Computed values

- interface of BaxSr1−xTiO3 (x = 0.5) with BaxPb1−xTiO3 (x = 0.5), coherently strained to (001)-oriented Ba0.5Pb0.5TiO3: a dielectric-dependent hybrid+SOC VBM of Ba0.5Sr0.5TiO3 relative to Ba0.5Pb0.5TiO3 -0.660 eV, calculated band gap Eg of Ba0.5Sr0.5TiO3 3.268 eV, calculated band gap Eg of Ba0.5Pb0.5TiO3 2.553 eV